{"formula": "SrNiGe₂", "sg": "Cmcm, No. 63", "case": "-2.4% (010) biaxial strain", "xc": "DFT (r2SCAN)", "longest distance from Ge to its first shell of neighbours [Å]": 2.525, "strain normal to the (010) plane [%]": 2.161}
{"formula": "Ba₄Sr₃MgGe₄", "sg": "Pm, No. 6", "case": "+0.75% (001) biaxial strain", "xc": "hybrid DFT (HSE06)", "longest distance from Ge to its first shell of neighbours [Å]": 3.845, "strain normal to the (001) plane [%]": -0.790}
{"formula": "Rh₅Ge", "sg": "C2/m, No. 12", "case": "+1.5% (001) biaxial strain", "xc": "DFT (r2SCAN)", "longest distance from Ge to its first shell of neighbours [Å]": 2.749, "strain normal to the (001) plane [%]": -1.095}
{"formula": "ordered NbSn₁.₅Ge₀.₅", "sg": "Fdd2, No. 43", "xc": "DFT (r2SCAN)", "longest distance from Ge to its first shell of neighbours [Å]": 2.874}
{"formula": "SnGeSSe", "sg": "P2₁/m, No. 11", "case": "+1% (001) biaxial strain", "xc": "r2SCAN+rVV10", "longest distance from Ge to its first shell of neighbours [Å]": 2.595, "strain normal to the (001) plane [%]": -0.541}
{"formula": "Y2Ni2CGe2", "sg": "C2/m", "case": "at 12 GPa", "xc": "DFT (r2SCAN)", "longest distance from Ge to its first shell of neighbours [Å]": 2.370, "change in volume [%]": -8.173}
{"formula": "Mg₂Ge₂P₃As", "sg": "Pm, No. 6", "case": "-2% strain applied along the [001] axis", "xc": "DFT (r2SCAN)", "longest distance from Ge to its first shell of neighbours [Å]": 2.580, "mean transverse strain [%]": 0.561}
{"formula": "InGe2Te3", "sg": "Immm", "case": "+1.5% biaxial strain in the (001) plane", "xc": "DFT (r2SCAN)", "longest distance from Ge to its first shell of neighbours [Å]": 3.050, "strain normal to the (001) plane [%]": -1.299}
{"formula": "Cu₄SiGeTe₆", "sg": "Cm, No. 8", "case": "-1.6% (100) biaxial strain", "xc": "DFT (r2SCAN)", "longest distance from Ge to its first shell of neighbours [Å]": 2.744, "strain normal to the (100) plane [%]": 1.071}
{"formula": "orthorhombic Cu₂GeSe₃", "case": "+1.5% strain applied along the [010] axis", "xc": "DFT (r2SCAN)", "longest distance from Ge to its first shell of neighbours [Å]": 2.506, "mean transverse strain [%]": -0.441}
{"formula": "Ag₂GeS₃", "sg": "Cmc2₁, No. 36", "xc": "hybrid DFT (HSE06)", "longest distance from Ge to its first shell of neighbours [Å]": 2.343}
{"formula": "BaAg₂GeSSe₃", "sg": "Cm, No. 8", "case": "-1.5% strain applied along the [100] axis", "xc": "hybrid DFT (HSE06)", "longest distance from Ge to its first shell of neighbours [Å]": 2.355, "mean transverse strain [%]": 0.392}
{"formula": "Sn₄SiCGe₄", "sg": "P1, No. 1", "case": "+0.5% (001) biaxial strain", "xc": "DFT (r2SCAN)", "longest distance from Ge to its first shell of neighbours [Å]": 2.670, "strain normal to the (001) plane [%]": -0.283}
{"formula": "AuGe4", "sg": "Ccce", "case": "-1.2% biaxial strain in the (010) plane", "xc": "DFT (r2SCAN)", "longest distance from Ge to its first shell of neighbours [Å]": 2.715}
{"formula": "Ca₂CuGe₂", "sg": "C2/m, No. 12", "case": "-0.5% strain applied along the [100] axis", "xc": "DFT (r2SCAN)", "longest distance from Ge to its first shell of neighbours [Å]": 3.245, "mean transverse strain [%]": 0.103}
{"formula": "post-perovskite MgGeO₃", "case": "-1% (100) biaxial strain", "xc": "DFT (r2SCAN)", "longest distance from Ge to its first shell of neighbours [Å]": 1.910, "strain normal to the (100) plane [%]": 0.247}